Computed values

With DFT-HSE06, we obtain for a neutral P vacancy (next to 4 B) in Al2B4N3P3 [C222] (48-atom cell, from the pure elements) (remark: doubtful: it includes the strain energy of another functional's geometry) a defect formation energy of 2.89 eV. With PET-MAD-S 1.6 (machine-learned potential), we obtain for a neutral Pd-on-Sn antisite in ZrPdSn [P63/mmc] (36-atom cell, from the pure elements) a defect formation energy of -0.16 eV. With DFT-r2SCAN, we obtain for a neutral N interstitial in Hf2ZrCr2N5 [R-3m] (40-atom cell, from the pure elements) a defect formation energy of 1.41 eV. With DFT-r2SCAN, we obtain for a neutral Li interstitial in NbSi4C5 [P3m1] (70-atom cell, from the pure elements) a defect formation energy of 0.66 eV. Calculations on a neutral H interstitial in V3MnGa2C2 [P3m1] (32-atom cell, from the pure elements) with r²SCAN+rVV10 (remark: doubtful: it includes the strain energy of another functional's geometry) yield a defect formation energy of 0.53 eV. With TM, we obtain for a neutral H interstitial in TlYbS2 [R-3m] (28-atom cell, from the pure elements) (remark: doubtful: it includes the strain energy of another functional's geometry) a defect formation energy of 1.62 eV. Calculations on a neutral Vac_Pd center (next to 8 Cu and 4 Pd) in Pd3Cu5 [Cmmm] (Cu-rich case, periodic cell with 32 atoms) with MACE-MPA-0 (machine-learned potential) yield a defect formation energy of 0.99 eV. With DFT-PBEsol, we obtain for a neutral Mg vacancy (site 3 of 3) in Mg5Ag4Cu [P4/mmm] (40-atom cell, from the pure elements) (remark: doubtful) a defect formation energy of 1.74 eV. With DFT (LDA), we obtain for a neutral Cl vacancy (site 2 of 2) in Na2AgPbCl6 [R3] (30-atom cell, from the pure elements) (remark: doubtful: it includes the strain energy of another functional's geometry) a defect formation energy of 1.18 eV. Calculations on a neutral Vac_Mn center (site 1 of 2) in Cs2Mn3Se4 [Ibam] (36-atom simulation cell, with respect to the elemental phases) with DFT-PBEsol (remark: not the ground state; doubtful: it relaxed to a cell whose proportions differ from the given one's by over 8%) yield a defect formation energy of 0.44 eV. With mBEEF, we obtain for a neutral Cu_i center in Y2ScN3 [Cmc2_1] (36-atom simulation cell, with respect to the elemental phases) (remark: doubtful: it includes the strain energy of another functional's geometry) a defect formation energy of 3.32 eV. With DFT-r2SCAN, we obtain for a neutral Vac_F center in MnTiF6 [R-3] (32-atom simulation cell, with respect to the elemental phases) a defect formation energy of 5.38 eV. Calculations on a neutral Vac_O center (next to 2 Hf and 1 Nb) in HfNbO4 [P-42_1m] (24-atom simulation cell, with respect to the elemental phases) with DFT-PBEsol yield a defect formation energy of 6.10 eV. With rVV10, we obtain for a neutral Vac_Bi center in Po2Bi2Se [R-3m] (35-atom simulation cell, with respect to the elemental phases) (remark: doubtful) a defect formation energy of 2.20 eV. With DFT-HSE06, we obtain for a neutral Vac_Ge center in ordered Sn0.125Ge0.125Si0.75 [Amm2] (64-atom simulation cell, with respect to the elemental phases) (remark: doubtful: it includes the strain energy of another functional's geometry) a defect formation energy of 3.99 eV. With SCAN+rVV10, we obtain for a neutral Vac_Cs center (next to 6 F) in Cs4HF3 [Pm-3m] (32-atom simulation cell, with respect to the elemental phases) (remark: doubtful: it includes the strain energy of another functional's geometry) a defect formation energy of 3.99 eV. With DFT-PBEsol, we obtain for a neutral Hf_Nb center in Hf3NbC2Si2 [P3m1] (32-atom simulation cell, with respect to the elemental phases) a defect formation energy of -0.44 eV. With WC, we obtain for a neutral C_i center in Ba3Sc2BiO9 [P-3m1] (30-atom simulation cell, with respect to the elemental phases) (remark: doubtful: it includes the strain energy of another functional's geometry) a defect formation energy of -2.04 eV. With DFT (LDA), we obtain for a neutral Vac_Al center in RuCo2NiAl4 [P4/mmm] (32-atom simulation cell, with respect to the elemental phases) (remark: doubtful: it includes the strain energy of another functional's geometry) a defect formation energy of 3.88 eV. With MACE-MPA-0 (machine-learned potential), we obtain for a neutral Ru vacancy (site 3 of 3) in Ru5Al6 [C2/m] (33-atom cell, Al-rich) a defect formation energy of 0.41 eV. Calculations on a neutral Sb_P center (site 4 of 4) in ordered In0.8Al0.2P0.8Sb0.2 [Imm2] (30-atom simulation cell, with respect to the elemental phases) with DFT-r2SCAN yield a defect formation energy of 0.76 eV. Calculations on a neutral N vacancy (next to 1 Mo and 3 W) in WMo2AlN4 [P3m1] (32-atom cell, from the pure elements) with r²SCAN+SOC (remark: doubtful: it includes the strain energy of another functional's geometry) yield a defect formation energy of 1.15 eV. With PET-OMat-S (machine-learned potential), we obtain for a neutral Vac_Zn center in Y5Zn2Bi [I4/mcm] (32-atom simulation cell, with respect to the elemental phases) a defect formation energy of 1.49 eV. With DFT-r2SCAN, we obtain for a neutral Os vacancy (6-fold site) in Sc4Os7Ge6 [Im-3m] (34-atom cell, from the pure elements) a defect formation energy of 2.24 eV.